DFT results

formula	case	method	remark	result
Sc-doped wurtzite AlN with Sc on 41.7% of cation sites	zero stress, single Al28Sc20N48 SQS, monodomain state	HSE06	functionals disagree widely	d33,f piezo coefficient of a clamped thin film (c-axis direction) 16.97 pm/V
wurtzite AlN with In on 8.33% of the cation sites	(0001) film at -3% biaxial strain, one quasi-random Al44In4N48 cell, single domain	LDA	the same calculation in r2SCAN+rVV10 missed its lab check	d33,f along the film normal 2.37 pm/V
Hf0.5Zr0.5O2 with vanadium on 12.5% of its cation sites and charge-compensating vacancies on 3.12% of its cation sites, in the polar orthorhombic Pca2_1 phase	zero stress, single Zr14Hf13V4O64 SQS, single domain, axis 1 ∥ long axis, axis 3 ∥ P (fluorite reference)	PBEsol	not checked against measurements	d33,f piezo coefficient of a clamped thin film (c-axis direction) -10.19 pm/V
Hf0.5Zr0.5O2:Y (Pca2₁, 12.5% cation-site substitution, 3.12% of O sites vacant for charge balance)	(001) thin film under -2% epitaxial strain, equal biaxial, one Hf14Zr14Y4O62 SQS supercell, single-domain, Cartesian 1 along the longest lattice vector of the polar cell, 3 along +P with fluorite as the zero of polarization	PBEsol	not checked against measurements	d33,f along the film normal -0.30 pm/V
polar orthorhombic (Pca21) HfO2 with Sn on 18.8% of the cation sites	stress-free, one quasi-random Hf26Sn6O64 cell, single domain, axis 1 the long one and 3 along the polarization as counted from fluorite	LDA	not checked against measurements	d33,f piezo coefficient of a clamped thin film (c-axis direction) -5.28 pm/V
In-doped wurtzite AlN with In on 16.7% of cation sites	(0001) film, εxx = εyy = -2%, single SQS cell (Al40In8N48), single ferroelectric domain	r²SCAN+rVV10	this method missed its lab check	d33,f along the film normal 2.56 pm/V
Al–Si co-doped polar o-phase ZrO2 (Pca2_1) with Al on 12.5% and Si on 6.25% of cation sites, compensated by vacancies on 3.12% of O sites	zero stress, single Zr26Al4Si2O62 SQS, single domain, axis 1 ∥ long axis, axis 3 ∥ P (fluorite reference)	PBEsol	not checked against measurements; the polar phase is strongly distorted	d33,f piezo coefficient of a clamped thin film (c-axis direction) -4.56 pm/V
In-doped wurtzite GaN with In on 16.7% of cation sites	(0001) film, εxx = εyy = +3%, single SQS cell (Ga40In8N48), single ferroelectric domain	r²SCAN+rVV10	this method missed its lab check	d33,f along the film normal 4.26 pm/V
Hf0.5Zr0.5O2:Y (Pca2₁, 6.25% cation-site substitution, 1.56% of O sites vacant for charge balance)	(001) thin film under 0% epitaxial strain, equal biaxial, one Hf15Zr15Y2O63 SQS supercell, single-domain, Cartesian 1 along the longest lattice vector of the polar cell, 3 along +P with fluorite as the zero of polarization	r²SCAN+rVV10	not checked against measurements	d33,f along the film normal -3.77 pm/V
wurtzite GaN co-doped with Zn (8.33% of cation sites) and Hf (8.33% of cation sites)	(0001) film, εxx = εyy = 0%, single SQS cell (Ga40Zn4Hf4N48), single ferroelectric domain	PBEsol	the same calculation in r2SCAN+rVV10 missed its lab check	d33,f along the film normal 3.63 pm/V
ZrO2:In (Pca2₁, 6.25% cation-site substitution, 1.56% of O sites vacant for charge balance)	(111) thin film under 0% epitaxial strain, equal biaxial, one Zr30In2O63 SQS supercell, single-domain, Cartesian 1 along the longest lattice vector of the polar cell, 3 along +P with fluorite as the zero of polarization	r²SCAN+rVV10	not checked against measurements	d33,f along the film normal -2.00 pm/V
La-doped wurtzite Al0.75Sc0.25N with La on 16.7% of cation sites	(0001) film, εxx = εyy = 0%, single SQS cell (Al28Sc12La8N48), single ferroelectric domain	PBEsol	the same calculation in r2SCAN+rVV10 missed its lab check	d33,f along the film normal 11.07 pm/V
polar o-HfO2 co-doped on the cation sublattice with Y (6.25%) and Nb (6.25%)	(001) thin film under -2% epitaxial strain, equal biaxial, one Hf28Y2Nb2O64 SQS supercell, single-domain, Cartesian 1 along the longest lattice vector of the polar cell, 3 along +P with fluorite as the zero of polarization	r²SCAN+rVV10	not checked against measurements	d33,f along the film normal -1.96 pm/V
polar orthorhombic (Pca21) HfO2 with uncompensated vacancies on 3.12% of the O sites	(111) film at +2% biaxial strain, Hf32O62 cell, single domain, axis 1 the long one and 3 along the polarization as counted from fluorite	r2SCAN	not checked against measurements	d33,f along the film normal -0.98 pm/V
wurtzite GaN with Sc on 25% of the cation sites	(0001) film at -1% biaxial strain, one quasi-random Ga36Sc12N48 cell, single domain	r²SCAN+rVV10	this method missed its lab check	d33,f along the film normal 4.25 pm/V
Hf-doped wurtzite Al0.75Sc0.25N with Hf on 6.25% of cation sites and charge-compensating vacancies on 2.08% of cation sites	(0001) film, εxx = εyy = +1%, single SQS cell (Al32Sc12Hf3N48), single ferroelectric domain	r2SCAN	the same calculation in r2SCAN+rVV10 missed its lab check	d33,f along the film normal 14.34 pm/V
Hf0.5Zr0.5O2:Gd (Pca2₁, 6.25% cation-site substitution, 1.56% of O sites vacant for charge balance)	(111) thin film under +3% epitaxial strain, equal biaxial, one Hf15Zr15Gd2O63 SQS supercell, single-domain, Cartesian 1 along the longest lattice vector of the polar cell, 3 along +P with fluorite as the zero of polarization	r²SCAN+rVV10	not checked against measurements	d33,f along the film normal 1.26 pm/V
Sc-doped wurtzite GaN with Sc on 16.7% of cation sites	(0001) film, εxx = εyy = -3%, single SQS cell (Ga40Sc8N48), single ferroelectric domain	r2SCAN	the same calculation in r2SCAN+rVV10 missed its lab check	d33,f along the film normal 1.35 pm/V
wurtzite AlN with Gd on 16.7% of the cation sites	(0001) film at +2% biaxial strain, one quasi-random Al40Gd8N48 cell, single domain	r²SCAN+rVV10	this method missed its lab check	d33,f along the film normal 7.28 pm/V
polar orthorhombic (Pca21) Hf0.5Zr0.5O2 with Mg on 3.12% of the cation sites and compensating vacancies on 1.56% of the O sites	(111) film at +1% biaxial strain, one quasi-random Zr16Hf15MgO63 cell, single domain, axis 1 the long one and 3 along the polarization as counted from fluorite	r²SCAN+rVV10	not checked against measurements	d33,f along the film normal -1.04 pm/V
polar Pca2₁ phase of Hf0.5Zr0.5O2 with 6.25 cat.% Ti	(111) thin film under -3% epitaxial strain, equal biaxial, one Hf15Zr15Ti2O64 SQS supercell, single-domain, Cartesian 1 along the longest lattice vector of the polar cell, 3 along +P with fluorite as the zero of polarization	r2SCAN	not checked against measurements	d33,f along the film normal -3.90 pm/V
polar Pca2₁ phase of ZrO2 with 6.25 cat.% Ce	(111) thin film under 0% epitaxial strain, equal biaxial, one Zr30Ce2O64 SQS supercell, single-domain, Cartesian 1 along the longest lattice vector of the polar cell, 3 along +P with fluorite as the zero of polarization	LDA	not checked against measurements	d33,f along the film normal -2.28 pm/V
polar orthorhombic (Pca21) HfO2 with Ca on 3.12% of the cation sites and compensating vacancies on 1.56% of the O sites	(111) film at -1% biaxial strain, one quasi-random Hf31CaO63 cell, single domain, axis 1 the long one and 3 along the polarization as counted from fluorite	LDA	not checked against measurements	d33,f along the film normal -2.05 pm/V
polar orthorhombic (Pca21) HfO2	(011) film at -3% biaxial strain, single domain, axis 1 the long one and 3 along the polarization as counted from fluorite	r²SCAN+rVV10	not checked against measurements	d33,f along the film normal -0.36 pm/V